At the PBEsol level, La4YGa5 (space group P4/mmm) (remark: without LO-TO splitting) shows a top zone-centre optical mode of 154 cm⁻¹.
At the PBEsol level, RuCo2Ag (space group P3m1) (remark: without LO-TO splitting) shows a top zone-centre optical mode of 313 cm⁻¹.
According to PBEsol, Pt4PdNi5 (space group P4/mmm) (remark: without LO-TO splitting) has a top zone-centre optical mode of 252 cm⁻¹.
According to PBEsol, Co2Ge3 (space group C2/c) (remark: without LO-TO splitting) has a top zone-centre optical mode of 327 cm⁻¹.
According to EAM (force field), AgCu8 (space group R-3) (remark: without LO-TO splitting) has a top zone-centre optical mode of 234 cm⁻¹.
According to PET-OMat-S (machine-learned potential), Hf6InN (space group R-3) (remark: without LO-TO splitting) has a top zone-centre optical mode of 514 cm⁻¹.
According to SevenNet-l3i5+D3(BJ) (machine-learned potential), GaMoO4F (space group P4/nmm) (remark: without LO-TO splitting) has a top zone-centre optical mode of 929 cm⁻¹.
According to Stillinger-Weber (force field), Zn3STe2 (space group Imm2) (remark: without LO-TO splitting) has a top zone-centre optical mode of 419 cm⁻¹.
At the MACE-MPA-0 (machine-learned potential) level, Hf6Fe5Co (space group Immm) (remark: without LO-TO splitting) shows a top zone-centre optical mode of 223 cm⁻¹.
At the PET-OMAD-S (machine-learned potential) level, Y2HfN3 (space group I4/mmm) (remark: without LO-TO splitting) shows a top zone-centre optical mode of 578 cm⁻¹.
According to PET-OMat-S (machine-learned potential), Ba6IrPt (space group R-3) (remark: without LO-TO splitting) has a top zone-centre optical mode of 117 cm⁻¹.
At the PET-OMat-S (machine-learned potential) level, Y6AuAg5 (space group P2/m) (remark: without LO-TO splitting) shows a top zone-centre optical mode of 148 cm⁻¹.
According to PET-OMat-S (machine-learned potential), Hf2Nb2CN3 (space group P2/m) (remark: without LO-TO splitting) has a top zone-centre optical mode of 698 cm⁻¹.
At the MACE-MPA-0 (machine-learned potential) level, AgInSn2 (space group P4/mmm) (remark: without LO-TO splitting) shows a top zone-centre optical mode of 104 cm⁻¹.
According to PET-OMat-S (machine-learned potential), Sr2InSn (space group Fm-3m) (remark: without LO-TO splitting) has a top zone-centre optical mode of 105 cm⁻¹.
At the PBEsol level, Sr2AsCl (space group R-3m) (remark: without LO-TO splitting) shows a top zone-centre optical mode of 165 cm⁻¹.